Simulation summary

[SG4] tetragonal ZnZr2ScN [P4/mmm]: volume per atom = 17 A^3/atom
[PBEsol] orthorhombic AlVTa [Imma]: volume per atom = 15 A^3/atom